Simulation summary

1. orthorhombic AlCu3 (Pmmn, No. 59), free-standing 1.47 nm thick (100) film, 7-layer slab (a shorter than b), T = 300 K, transport along [001]: PBEsol on rescaled r2SCAN geometries (remark: not checked against measurements) ballistic conductance per width G/W at -0.2 eV relative to the Fermi level 15.4 G₀/nm, ballistic conductance per width G/W at -0.1 eV relative to the Fermi level 15.8 G₀/nm, ballistic conductance per width G/W at +0.1 eV relative to the Fermi level 17.1 G₀/nm, ballistic conductance per width G/W at +0.2 eV relative to the Fermi level 17.0 G₀/nm
2. hexagonal tantalum mononitride (TaN) (P-6m2, No. 187), free-standing 1.3 nm thick (0001) film, 9 atomic layers, Ta-terminated on both sides, ordered F adlayer of 6.7 atoms/nm² on the top surface, T = 300 K, transport along [1-100]: PBEsol + non-self-consistent spin-orbit coupling on rescaled r2SCAN geometries (remark: not checked against measurements; a slightly lower magnetic state may exist) ballistic conductance per width G/W at -0.2 eV relative to the Fermi level 5.89 G₀/nm, ballistic conductance per width G/W at -0.1 eV relative to the Fermi level 5.33 G₀/nm, ballistic conductance per width G/W at +0.1 eV relative to the Fermi level 4.33 G₀/nm, ballistic conductance per width G/W at +0.2 eV relative to the Fermi level 3.69 G₀/nm
3. Pt2Si (I4/mmm), free-standing 1.83 nm thick (112) film, 9 atomic layers, 300 K, current along [11-1]: PBEsol + non-self-consistent spin-orbit coupling on rescaled r2SCAN geometries (remark: not checked against measurements) ballistic electrical conductance per unit transverse length 11.7 G₀/nm, ballistic conductance per unit area 0.495 ×10¹⁵ S/m², area-normalized ballistic conductance relative to bulk 0.654, conductivity normalised by its bulk value at the same constant τ 0.426
4. trigonal Al3Ni2 (P-3m1, No. 164), free-standing 0.76 nm thick (10-10) film, 7 atomic layers thick, Al-terminated top and bottom, current in the [0001] direction at 300 K: r2SCAN (remark: not checked against measurements) ballistic electrical conductance per unit transverse length 3.15 G₀/nm, ballistic conductance per unit area 0.320 ×10¹⁵ S/m², area-normalized ballistic conductance relative to bulk 0.748, conductivity normalised by its bulk value at the same constant τ 0.626
5. NbP (I41md), free-standing 1.09 nm thick (112) film, 10 atomic layers, unlike faces with the top one Nb-terminated, with 3.4 O atoms/nm² adsorbed in an ordered layer on the top face, 300 K, current along [1-10]: RPBE on rescaled r2SCAN geometries (remark: not checked against measurements) ballistic conductance per width G/W at -0.2 eV relative to the Fermi level 1.57 G₀/nm, ballistic conductance per width G/W at -0.1 eV relative to the Fermi level 1.68 G₀/nm, ballistic conductance per width G/W at +0.1 eV relative to the Fermi level 2.22 G₀/nm, ballistic conductance per width G/W at +0.2 eV relative to the Fermi level 3.12 G₀/nm
6. hexagonal cobalt (Co) (P63/mmc, No. 194), free-standing 1.1 nm thick (11-20) film, 9-layer slab at 300 K, current in the [1-100] direction: RPBE on rescaled PBEsol geometries (remark: not checked against measurements; a lower magnetic state may have been missed) ballistic conductance per width G/W at -0.2 eV relative to the Fermi level 11.8 G₀/nm, ballistic conductance per width G/W at -0.1 eV relative to the Fermi level 11.4 G₀/nm, ballistic conductance per width G/W at +0.1 eV relative to the Fermi level 11.3 G₀/nm, ballistic conductance per width G/W at +0.2 eV relative to the Fermi level 11.7 G₀/nm
7. cubic hafnium mononitride (HfN) (Fm-3m, No. 225), free-standing 0.65 nm thick (111) film, 5 atomic layers thick, Hf-terminated top and bottom, current in the [10-1] direction at 300 K: PBEsol on rescaled r2SCAN geometries (remark: not checked against measurements) ballistic electrical conductance per unit transverse length 7.83 G₀/nm, ballistic conductance per unit area 0.937 ×10¹⁵ S/m², area-normalized ballistic conductance relative to bulk 0.800, conductivity normalised by its bulk value at the same constant τ 0.272, majority-spin ballistic conductance fraction G_maj/(G_maj + G_min) 59 %
8. PtAl (P213), free-standing 0.73 nm thick (100) film, 6 atomic layers, both faces Al/Pt-terminated and cut 0.92 Å above the next Al/Pt layer, with 4.2 F atoms/nm² adsorbed in an ordered layer on the top face, 300 K, current along the less conductive in-plane <100> axis: PBEsol + non-self-consistent spin-orbit coupling on rescaled r2SCAN geometries (remark: not checked against measurements) ballistic conductance per width G/W at -0.2 eV relative to the Fermi level 3.36 G₀/nm, ballistic conductance per width G/W at -0.1 eV relative to the Fermi level 3.16 G₀/nm, ballistic conductance per width G/W at +0.1 eV relative to the Fermi level 3.45 G₀/nm, ballistic conductance per width G/W at +0.2 eV relative to the Fermi level 3.74 G₀/nm